Calculated properties

crystal  symmetry  case  theory  remark  ²⁹Si Fermi contact term [MHz]  ²⁹Si anisotropic hyperfine parameter b (with A∥ = a + 2b) [MHz]
4H-SiC  -  defect pair of a carbon vacancy and an arsenic dopant on a silicon site, 4H polytype, charge 0, spin 1/2, on the hexagonal site of Si and the quasi-cubic site of C, about Cs symmetry, nucleus: Si with 3 C at 1.87 to 1.98 Å, 3.04 Å from the atom with the most spin, mean of 2 alike  r²SCAN on HSE06 geometries  the isotropic part lacks core polarization  -32.3  -6.27
alpha-quartz SiO2  P3221  B on Si's site next to interstitial Cu, charge +1, spin 1/2, about C1 symmetry, nucleus: Si with 4 O at 1.58 to 1.65 Å, 2.78 Å from the atom with the most spin  r²SCAN on HSE06 geometries  the isotropic part lacks core polarization  5.04  0.61
zinc-blende SiGe  -  defect pair of a hydrogen interstitial defect and a silicon vacancy, an ordered alloy, charge -1, spin 1, about C3v symmetry, nucleus: Si with 4 Ge at 2.40 Å, 6.14 Å from the atom with the most spin, mean of 3 alike  HSE  the isotropic part lacks core polarization  -4.07  -0.67
Si  -  defect pair of a hydrogen interstitial defect and a lattice vacancy, charge 0, spin 1/2, about Cs symmetry, nucleus: Si with 4 Si at 2.34 to 2.38 Å, 5.95 Å from the atom with the most spin, mean of 2 alike  DD-PBE0 on HSE06 geometries  the isotropic part lacks core polarization  -14.2  -3.11
beta-Si3N4  P63/m  Al on Si's site next to C on N's site, charge +1, spin 1/2, on the N site with 3 Si at a mean 1.73 Å, about C1 symmetry, nucleus: Si with 3 N at 1.71 to 1.73 Å and 1 C at 1.93 Å, 1.93 Å from the atom with the most spin, the higher in isotropic coupling's size of 2 such  DD-PBE0 on HSE06 geometries  the isotropic part lacks core polarization  21.1  -1.87
sinoite (Si$_2$N$_2$O)  -  defect pair of a hydrogen interstitial defect and an aluminum dopant on a silicon site, charge -1, spin 1/2, about C1 symmetry, nucleus: Si with 1 O at 1.62 Å and 3 N at 1.71 to 1.73 Å, 2.89 Å from the atom with the most spin  DD-PBE0 on HSE06 geometries  this charge is never the stable one; the isotropic part lacks core polarization  -1.04  -0.53
GaN  -  defect pair of a gallium vacancy and a silicon dopant on a gallium site, charge +1, spin 3/2, about C1 symmetry, nucleus: Si with 4 N at 1.71 to 1.81 Å, part of the defect, 5.15 Å from the atom with the most spin  HSE  a state with opposed spins is lower; the ground state is unsure; the isotropic part lacks core polarization  1.20  -0.11